DFT results

| formula | space group | theory | remark | calculated band-gap energy [eV] |
|---|---|---|---|---|
| Ca₃MoO₆ | P2₁/c | DFT-r2SCAN | - | 2.78 |
| Cl₄Cs₃I₃Sn₂ | I4/mmm | DFT-HSE06 | - | 1.89 |
| HfLuO₆Sb | P321 | r²SCANh | - | 5.19 |
| SmTlPb2 | P4/mmm | DFT-PBEsol | 4f levels left out | 0.00 |